Calculated properties

rhombohedral perovskite lanthanum aluminate, N_O–Si_Al center, net charge 0 e | r2SCAN (remark: such values missed their lab check, which had only other elements) | La 3d binding energy shift from the defect-free crystal in the initial-state approximation, for one atom 2.8 Å from the defect centre (lower value of 2 site types at this distance) -0.29 eV | initial-state La 3d core-level binding energy shift relative to the pristine crystal, averaged over 2 atoms at 2.8 Å from the defect center (higher value of 2 inequivalent site types at that distance) -0.18 eV | Al 2p binding energy shift relative to defect-free bulk in the initial-state approximation (single atom 2.8 Å from the defect centre) -0.15 eV | La 3d binding energy shift relative to defect-free bulk in the initial-state approximation (single atom 2.9 Å from the defect centre) -0.10 eV
beta-silicon nitride, Pd_Si, charge -3, spin 1/2, about C1 symmetry, nucleus: N with 3 Si at 1.68 to 2.12 Å and 1 Pd at 2.06 Å, 2.06 Å from the atom with the most spin | r2SCAN on HSE06 geometries (remark: in a test radical the isotropic part was over 25% off the all-electron value) | isotropic hyperfine parameter A_iso of ¹⁴N 1.53 MHz | ¹⁴N anisotropic hyperfine constant b (A∥ = a + 2b) 2.33 MHz
amorphous In-Ga-Zn oxide (In:Ga:Zn = 1:4:1), O atom (bonded to 1 In and 2 Ga; 2.83 Å from the defect) at an O vacancy (charge +2; the missing O was bonded to 1 In, 2 Ga and 1 Zn; nearest metals Ga at 1.9 Å, Zn at 2.2 Å, In at 2.3 Å, Ga at 2.4 Å and Ga at 3.5 Å) | r2SCAN (remark: not checked against measurements; a learned potential made the glass; includes a lasting rearrangement of the glass; without the cell's charged background, about 0.2 eV higher per unit of positive charge; with the core hole its sign may differ) | O 1s XPS binding energy shift (initial-state approximation) referenced to the mean of all O sites in the defect-free film 0.24 eV | defect-induced initial-state shift in the O 1s binding energy of the same atom 0.20 eV
monoclinic HfO2 (space group P21/c), Si on Hf's site next to a vacancy of O, on the O site with 3 Hf neighbours at a mean 2.08 Å, net spin 0 μB at charge -2 and 1 μB at charge -3, in a metastable form at charge -3 | r2SCAN (remark: it has rearranged away from the named sites; one charge is never the lowest (negative U)) | ΔQ in the one-dimensional configuration coordinate diagram (-2/-3) 4.26 amu^½ Å | largest shift in atomic position between the relaxed -2 and -3 charge states 0.32 Å
ordered Hf₀.₅Zr₀.₅O₂ (space group #7), N_O–Ti_Hf center, polar orthorhombic phase, Hf and Zr in alternate (001) planes, charge +3, at a 3-fold site of O, C1 symmetry, local vibrational mode: the only one | r2SCAN (remark: its lab check passed, but had no case like this) | wave number within the harmonic approximation 943 1/cm | harmonic LVM frequency (defect nitrogen as ¹⁵N instead of ¹⁴N) 924 1/cm
amorphous gallium-zinc oxide (5:1 Ga:Zn), O atom (of a hydroxyl; neighbours Ga at 1.89 Å (which has 4 O), Ga at 1.94 Å (4 O); H at 0.968 Å; 0.97 Å from the defect) at interstitial H (charge +1; as a hydroxyl; nearest metals Ga at 2.5 Å, Ga at 2.6 Å, Ga at 3.1 Å, Ga at 3.4 Å and Ga at 3.5 Å), broadening width 1 eV, energies corrected to reproduce the experimental peak in ZnO | r2SCAN with a full core hole (remark: such values missed their lab check; a learned potential made the glass) | O K-edge absorption onset at a cross section of 0.25 Mb 534.65 eV | absorption-weighted mean photon energy ⟨E⟩ at the O K edge from 528 to 548 eV 539.49 eV | energy position of peak 1 of 4 in the O K-edge X-ray absorption near-edge structure 536.4 eV | energy of the 2nd of 4 maxima in the oxygen K-edge X-ray absorption spectrum 539.4 eV | position of the 3rd of 4 oxygen K-edge X-ray absorption peaks 543.6 eV | O K-edge XAS peak position (4th of 4 peaks) 546.0 eV
2H-MoTe2 (P63/mmc) with N on 2.08% of the Te sites (5.4×10²⁰ cm⁻³), bulk layered crystal, periodic array of neutral dopants, at the undoped r2SCAN+rVV10 lattice, no spin-orbit coupling | r2SCAN on r2SCAN+rVV10 geometries (remark: not checked against measurements; its carriers are neither clearly free nor bound; the valence band edge is ill-defined) | calculated average minority-spin in-gap impurity band energy relative to the VBM 0.26 eV | calculated E_min − E_V for the minority-spin impurity band in the band gap 0.19 eV | calculated upper edge of the minority-spin impurity band in the gap, measured from the valence band maximum 0.33 eV | degree of filling of the minority-spin dopant band in the forbidden gap 17 % | fraction of the minority-spin in-gap impurity band localized on N 8 % | weight on the first coordination shell of N of the minority-spin impurity band (IB) within the bandgap 13 %
Si3N4 on the polar faces of Al0.25Ga0.75N, Si atom (bonded to 3 N at 1.75 to 1.85 Å and 2 Si at 2.28 to 2.48 Å; 1.3 Å from the defect's centre; 4.7 Å into the amorphous Si3N4 from the interface at the N face (000-1) of Al0.25Ga0.75N) at an N vacancy (charge -1; 5.3 Å into the amorphous Si3N4 from the interface at the N face (000-1) of Al0.25Ga0.75N) in a stack | HSE06 ΔSCF (remark: atoms' shifts narrowly missed their lab check; one small model of the interface; the frozen core made Si's shifts 12% too large in test molecules) | Si 2p BE shift vs. the same atom without the defect -1.64 eV